Calculated properties

Within LC-ωPBE-D3(BJ)/SMD//B3LYP-D4, the reaction HF + Ti(OH)₂(OOH)(NHTi(OH)₃) → TiF(OH)₂(OOH) + Ti(OH)₃(NH₂) in aqueous solution (undissociated molecules at 1 mol/L in pure water, no explicit solvent) (remark: checked against only a few measurements; the continuum hydrates HF too weakly) is found to have a reaction free energy at 25 °C of -95.6 kJ/mol.
the wet-etch step in which aqueous OH⁻ breaks the Ge-O bond of the SiGe oxide model GeF₃-OSiH₃ (3 further explicit waters, etchant at 1 mol/L, associative path) was studied in PBE0-D3(BJ)/SMD//B3LYP-D4 (remark: this method missed its lab check; the change with temperature is unreliable; rough, as its top isn't a saddle), where its log10 of the reaction rate per bond in 1/s from the Eyring equation at 80 °C with 1 M etchant equals 5.4.